Simulation summary

## uncharged aqueous species [In(C3H2O4)(OH)(H2O)3], octahedral, singlet, ligand bound by 2 carboxyl O; ligand, in any protonation state: malonate
ωB97M-V/SMD//B3LYP-D4 with no outer waters results
Wiberg bond order from In to the ligand's carboxyl O: 0.38
Wiberg bond order from In to hydroxide: 0.60
Wiberg bond order from In to water: 0.26

## aqueous [In(C6H12NO4)(H2O)3]²⁺, capped octahedral, singlet, ligand bound by 2 alcohol OH, 1 amine N and 1 carboxyl O, protonated at coordinated alcohol O ×2; ligand, in any protonation state: bicinate
ωB97M-V/SMD//B3LYP-D4 with no outer waters results
Wiberg bond order from In to the ligand's carboxyl O: 0.39
lowest Wiberg bond order from In to the ligand's alcohol OH: 0.26
highest Wiberg bond order from In to the ligand's alcohol OH: 0.29
Wiberg bond order from In to the ligand's amine N: 0.31
lowest Wiberg bond order from In to water: 0.28
highest Wiberg bond order from In to water: 0.29

## uncharged aqueous species [In(C6H6NO6)(H2O)3], capped octahedral, singlet, ligand bound by 1 amine N and 3 carboxyl O; ligand, in any protonation state: nitrilotriacetate
ωB97M-V/SMD//B3LYP-D4 with no outer waters results
Wiberg bond order from In to the ligand's carboxyl O: 0.36
Wiberg bond order from In to the ligand's amine N: 0.25
Wiberg bond order from In to water: 0.26

## aqueous-phase [In(C5H10NO2S)(H2O)4]2+, pentagonal bipyramidal, singlet, ligand bound by 1 amine N, 1 carboxyl O and 1 thioether S; ligand, in any protonation state: L-methioninate
ωB97M-V/SMD//B3LYP-D4 with no outer waters results
Wiberg bond order from In to the ligand's carboxyl O: 0.33
Wiberg bond order from In to the ligand's amine N: 0.35
Wiberg bond order from In to the ligand's thioether S: 0.49
lowest Wiberg bond order from In to water: 0.23
highest Wiberg bond order from In to water: 0.32